## Mg2GaIn3O8 in R3m, rhombohedral
RS-DDH results
computed band gap: 3.61 eV

## hcp Sn in P63/mmc, (0001) surface, 10.7 Å film
HSE12 results
work function: 4.27 eV
measured: Sn (I41/amd): work function 4.39 eV (mean of literature values)

## Ta2NbW9 in Immm, orthorhombic
GGA-PBEsol results
density of states within about 0.4 eV of the Fermi level: 0.410 states/eV per atom
shear modulus (Hill average): 130.6 GPa
Young's modulus (Hill average): 340.9 GPa
highest zone-centre vibration of the computed cell: 253.6 cm⁻¹
Poisson's ratio (Hill average): 0.305
longitudinal speed of sound in a polycrystal: 5.065 km/s

## (1 0 0)-oriented PdPtGe surface in P4/nmm, tetragonal, 9.6 Å thick layer
PET-OMAD-S (machine-learned potential) results
surface energy: 1.40 J/m²

## Ba4Y4SbAs3 in Amm2
GGA-PBEsol results
density of states within about 0.4 eV of the Fermi level: 1.040 states/eV per atom
energy of mixing from BaYAs and BaYSb in the I4/mmm structure: 9.255 meV/atom

## Cu4In3GaO8 in P2/m, neutral O vacancy (site 2 of 4), 32-atom cell, from the pure elements
GGA-PBEsol results
formation energy: 3.79 eV

## Ca2LaNbO6 in R3, rhombohedral, S_O (next to 2 Ca, 1 La and 1 Nb), 1/18 substitution
SevenNet-l3i5 (machine-learned potential) results
substitution energy: 3.04 eV

## Mg5In4Al in P4/mmm, tetragonal
PET-OMat-S (machine-learned potential) results
elastic constant C44: 7.26 GPa
Poisson's ratio (Hill average): 0.373
longitudinal speed of sound in a polycrystal: 3.490 km/s
transverse speed of sound in a polycrystal: 1.573 km/s
elastic Debye temperature: 186.7 K

## Cd3S2Se in P63mc, hexagonal
r²SCAN results
volume: 26.6 Å³ per atom

## InGa2N2As in Imm2, (010) surface, 5.4 Å film
HSE results
computed band gap: 0.00 eV

## CdMgZnS3 in Pm, monoclinic
GGA-PBEsol results
density: 3.730 g/cm³
mean distance to the nearest neighbour: 2.389 Å
lattice constant a: 6.897 Å
lattice constant b: 3.965 Å
lattice constant c: 9.980 Å
β of the conventional cell: 103.3 °

## (11-20)-oriented Mg4Pt2GaSi surface in P-6m2, hexagonal, 6.5 Å thick layer
HSE results
density of states within about 0.2 eV of the Fermi level: 0.420 states/eV per atom

## PtNiCu3 in C2, monoclinic, Fe_Ni, 1/7 substitution
r2SCAN+rVV10 results
remark: doubtful: it includes the strain energy of another functional's geometry
substitution energy: -0.03 eV

## (10-10)-oriented NiGaF6 surface in R-3, rhombohedral, 5.6 Å thick layer
r²SCAN results
mean distance to the nearest neighbour: 1.775 Å
distance between the film's outermost nuclei: 6.390 Å
shortest distance between two atoms: 1.704 Å

## Mo3S3I in R-3, rhombohedral
r2SCAN-L results
density of states within about 0.4 eV of the Fermi level: 0.601 states/eV per atom

## BaPtAl2 in Cmcm, (001) surface, 11.0 Å film
HSE results
work function: 3.33 eV

## CaPdAu in C2/m, monoclinic, Cd_Au, 1/12 substitution
r2SCAN+SOC results
remark: doubtful: it includes the strain energy of another functional's geometry
substitution energy: 0.53 eV

## ZrPdIn5 in P4/mmm, tetragonal
GGA-PBEsol results
density of states within about 0.4 eV of the Fermi level: 0.473 states/eV per atom

## (1 0 0)-oriented LaFeSn3 surface in I4mm, tetragonal, 9.3 Å thick layer
r²SCAN results
magnetic moment: 0.35 μB per atom

## thallium nitrite in P3121, trigonal
vdW-DF results
volume: 18.7 Å³ per atom

## Pt7Cu in Fm-3m, cubic, Ag_Cu, 1/4 substitution
HSE results
density of states within about 0.4 eV of the Fermi level: 0.857 states/eV per atom

## NpSeO5, 2D sheet
HSEsol results
electron affinity: 4.61 eV

## BeOsSi in I4mm
GGA-PBEsol results
computed band gap: 0.47 eV

## AgNCO in R3m, rhombohedral, v_N⁰, vs. pure elements, 32 atoms/cell
GGA-PBEsol results
remark: doubtful: the cell's symmetry or starting geometry may have kept it from a lower structure
formation energy: 1.62 eV

## CaMg3Al8 in P3m1, trigonal
r²SCAN results
lattice constant a: 5.492 Å
lattice constant c: 8.770 Å

## (0 1 0)-oriented Y3CoTe surface in P21/m, monoclinic, 7.8 Å thick layer
GGA-PBEsol results
work function: 2.83 eV

## Co6AgCu in C2/m, monoclinic, Ag_Co⁰ (next to 3 Ag, 8 Co and 1 Cu), vs. pure elements, 32 atoms/cell
BEEF-vdW results
remark: doubtful: it includes the strain energy of another functional's geometry
formation energy: 1.11 eV

## AlTiSiN in P63mc, (10-10) surface, 4.9 Å film
r²SCAN results
remark: doubtful: the cells may differ in a second way, such as a distortion that only some of them made, so their differences needn't come from the stated change
surface energy: 1.29 J/m²

## (1 0 0)-oriented Ni2CuIn surface in I-4m2, tetragonal, 7.5 Å thick layer
HSE results
remark: doubtful: it includes the strain energy of another functional's geometry
surface energy: 1.58 J/m²

## (1 0 0)-oriented AlTiTaO6 surface in P42nm, tetragonal, 6.9 Å thick layer
HSE results
electron affinity: 4.80 eV

## Y2ScN3 in Immm, (010) surface, 4.8 Å film
r²SCAN results
ionization energy: 3.06 eV

## LuSc3Ge4 in Cm, monoclinic
r²SCAN results
bulk modulus: 95 GPa